Calculated properties

TASK run on Ga on Al's site near the interface of amorphous Al2O3 on amorphous In3GaZn2O8, 0.5 Å into the amorphous Al2O3 from interface 1, at a site bonded to 4 O (remark: one site in one model; shallow levels aren't counted) finished: thermodynamically stable charge state for all Fermi levels in the gap of amorphous In3GaZn2O8 = 0.00 e